Computed values

compound & symmetry & case & functional & remark & H height above the topmost atom of the film [Å] & smallest H adatom–Ag nearest-neighbour separation [Å] \\
\hline
silver & No. 225 & freestanding (111) thin film (t = 0.71 nm), 3 atomic planes, ordered array of 6.9 H adatoms per nm² on the upper surface & r2SCAN & the adsorbed layer is unstable against desorbing as molecules & 0.81 & 1.88 \\